Compound; Space group; Method; Atomic volume [Å^3/atom]
ZnCr2O2(PO4)2; P21/c; r2SCAN+U; 10.8